First-principles data

a-InGaZnO (In:Ga:Zn = 10:1:1), O atom (bonded to 4 In at 2.12 to 2.30 Å), defect-free, melt-quenched sample 6
functional: LAK on r2SCAN geometries
remark: such values missed their lab check; a learned potential made the glass
¹⁷O quadrupolar coupling constant C_Q: -1.49 MHz

a-InZnO (In:Zn = 1:5), O atom (of a hydroxyl; neighbours Zn at 1.98 Å (which has 4 O), Zn at 2.01 Å (5 O), Zn at 2.14 Å (5 O); H at 0.968 Å; 0.97 Å from the defect) at interstitial H (charge -1; as a hydroxyl; nearest metals Zn at 2.2 Å, Zn at 2.3 Å, Zn at 2.4 Å, Zn at 2.4 Å and Zn at 2.5 Å)
functional: LAK on r2SCAN geometries
remark: such values missed their lab check; a learned potential made the glass; metals trap two of the electrons, and in HSE06 such forms are almost never as stable as charge +1; includes a lasting rearrangement of the glass
¹⁷O quadrupolar coupling constant C_Q: -6.48 MHz
EFG asymmetry parameter η: 0.04

a-InGaZnO (In:Ga:Zn = 1:4:1), O atom (bonded to 4 Ga; to 3 Ga without the defect; 3.81 Å from the defect) at an O vacancy holding one H (charge -1; as H on metal; the missing O was bonded to 1 In, 1 Ga and 2 Zn; nearest metals Zn at 1.9 Å, Zn at 2.0 Å, Ga at 2.2 Å, In at 2.2 Å and Ga at 3.4 Å)
functional: HSE06 on r2SCAN geometries
remark: such values missed their lab check; a learned potential made the glass; metals trap two of the electrons, and in HSE06 such forms are almost never as stable as charge +1; includes a lasting rearrangement of the glass
¹⁷O quadrupolar coupling constant C_Q: -4.85 MHz

amorphous In-Zn oxide (In:Zn = 5:1), O atom (bonded to 3 In and 1 Zn; 2.61 Å from the defect) at an O vacancy (charge +2; the missing O was bonded to 2 In and 1 Zn; nearest metals Zn at 2.1 Å, In at 2.5 Å, In at 2.5 Å, Zn at 2.6 Å and In at 3.4 Å)
functional: DFT-r2SCAN
remark: such values missed their lab check; a learned potential made the glass
¹⁷O quadrupolar coupling constant C_Q: 1.89 MHz
EFG asymmetry parameter η: 0.40

a-InZnO (In:Zn = 1:2), O atom (bonded to 4 In; 2.67 Å from the defect) at an O vacancy (charge +2; the missing O was bonded to 2 In and 2 Zn; nearest metals Zn at 2.1 Å, Zn at 2.3 Å, In at 2.4 Å, In at 2.4 Å and Zn at 2.8 Å)
functional: LAK on r2SCAN geometries
remark: such values missed their lab check; a learned potential made the glass; includes a lasting rearrangement of the glass
¹⁷O quadrupolar coupling constant C_Q: 1.50 MHz

a-GaZnO (Ga:Zn = 2:1), O atom (bonded to 2 Ga and 1 Zn; 3.96 Å from the defect) at interstitial H (charge -1; as a hydroxyl; nearest metals Ga at 2.4 Å, Ga at 2.6 Å, Ga at 2.8 Å, Ga at 2.9 Å and Ga at 3.1 Å)
functional: LAK on r2SCAN geometries
remark: such values missed their lab check; a learned potential made the glass; metals trap two of the electrons
¹⁷O quadrupolar coupling constant C_Q: 6.56 MHz

a-GaZnO (Ga:Zn = 1:1), O atom (bonded to 3 Ga; 3.68 Å from the defect) at interstitial H (charge +1; as a hydroxyl; nearest metals Ga at 2.4 Å, Zn at 2.7 Å, Ga at 2.8 Å, Zn at 2.8 Å and Ga at 3.4 Å)
functional: HSE06 on r2SCAN geometries
remark: such values missed their lab check; a learned potential made the glass
¹⁷O quadrupolar coupling constant C_Q: 5.52 MHz

a-InGaZnO (In:Ga:Zn = 3:1:1), O atom (bonded to 2 In and 1 Ga; 2.15 Å from the defect) at interstitial H (charge -1; as H on metal; nearest metals In at 1.8 Å, In at 1.9 Å, In at 3.1 Å, In at 3.3 Å and Ga at 3.4 Å)
functional: DFT-r2SCAN
remark: such values missed their lab check; a learned potential made the glass; usually not the lowest form at this charge
¹⁷O quadrupolar coupling constant C_Q: 4.30 MHz
EFG asymmetry parameter η: 0.34